Calculated properties

Be2GeS4 (I-42m)
functional: r2SCAN+rVV10
D_calc: 2.99 g/cm^3
decomposition energy (negative if stable): 28 meV per atom
E_coh per atom: 4.30 eV per atom

orthorhombic indium tungsten oxide (InWO4) (Pmn2_1)
functional: r²SCAN
D_calc: 5.88 g/cm^3
E_coh per atom: 5.66 eV per atom